Computed values

[r2SCAN+rVV10] AcBbA BcCaB to AcBbA CaAbC sliding transition in a bilayer of α-In₂Se₃-type Ga₂Te₃ with the fourfold sides facing, atomic planes listed from the bottom, A/B/C for anions and a/b/c for cations (remark: not checked against measurements): magnitude of the vacuum-level difference across a freestanding α-In₂Se₃-type Ga₂Te₃ layer on this lattice = 0.88 V